According to DFT-r2SCAN, Sc2SiS (Cmcm, No. 63) has a resistivity rise at 300 K of 0.39 % per K, a resistivity at 77 K of 4.1 μΩ cm, a resistivity of 8nm wire along best of three axes at 300 K of 42 μΩ cm, a current weighted mean free path at 300 K of 6.0 nm, a Drude lifetime at 300 K of 14 fs and an electronic thermal conductivity by Wiedemann Franz at 300 K of 19 W/(m K).

According to DFT-r2SCAN, ZrRh (Pnma, No. 62) has a resistivity rise at 300 K of 0.35 % per K, a resistivity at 77 K of 5.6 μΩ cm, a resistivity of 8nm wire along best of three axes at 300 K of 50 μΩ cm, a current weighted mean free path at 300 K of 7.7 nm, a Drude lifetime at 300 K of 16 fs and an electronic thermal conductivity by Wiedemann Franz at 300 K of 23 W/(m K).

At the PBEsol + spin-orbit coupling level, ordered Hf0.5Zr0.5Al2 (F-43m, No. 216) shows a resistivity rise at 300 K of 0.38 % per K, a resistivity at 77 K of 4.9 μΩ cm, a resistivity of 8nm wire along best of three axes at 300 K of 120 μΩ cm, a current weighted mean free path at 300 K of 23 nm, a Drude lifetime at 300 K of 56 fs and an electronic thermal conductivity by Wiedemann Franz at 300 K of 20 W/(m K).

At the DFT-r2SCAN level, Ni2HfSb (P63/mmc, No. 194) shows a resistivity rise at 300 K of 0.35 % per K, a resistivity at 77 K of 8.3 μΩ cm, a resistivity of 8nm wire along best of three axes at 300 K of 52 μΩ cm, a current weighted mean free path at 300 K of 4.4 nm, a Drude lifetime at 300 K of 9.0 fs and an electronic thermal conductivity by Wiedemann Franz at 300 K of 15 W/(m K).

At the PBEsol + spin-orbit coupling level, Pt2Sn3 (P63/mmc, No. 194) shows a resistivity rise at 300 K of 0.34 % per K, a resistivity at 77 K of 3.9 μΩ cm, a resistivity of 8nm wire along best of three axes at 300 K of 27 μΩ cm, a current weighted mean free path at 300 K of 9.2 nm, a Drude lifetime at 300 K of 10 fs and an electronic thermal conductivity by Wiedemann Franz at 300 K of 40 W/(m K).

According to DFT-r2SCAN, Ba2PtIrN2 (Pmmm, No. 47) has a resistivity rise at 300 K of 0.45 % per K, a resistivity at 77 K of 0.76 μΩ cm, a resistivity of 8nm wire along best of three axes at 300 K of 5.6 μΩ cm, a current weighted mean free path at 300 K of 33 nm, a Drude lifetime at 300 K of 41 fs and an electronic thermal conductivity by Wiedemann Franz at 300 K of 140 W/(m K).

According to DFT-r2SCAN, LaPd2Ge2 (I4/mmm, No. 139) has a resistivity rise at 300 K of 0.34 % per K, a resistivity at 77 K of 6.0 μΩ cm, a resistivity of 8nm wire along best of three axes at 300 K of 25 μΩ cm, a current weighted mean free path at 300 K of 4.9 nm, a Drude lifetime at 300 K of 6.4 fs and an electronic thermal conductivity by Wiedemann Franz at 300 K of 26 W/(m K).

At the DFT-r2SCAN level, MgZr2 (R-3m, No. 166) shows a resistivity rise at 300 K of 0.35 % per K, a resistivity at 77 K of 11 μΩ cm, a resistivity of 8nm wire along best of three axes at 300 K of 56 μΩ cm, a current weighted mean free path at 300 K of 4.0 nm, a Drude lifetime at 300 K of 7.1 fs and an electronic thermal conductivity by Wiedemann Franz at 300 K of 13 W/(m K).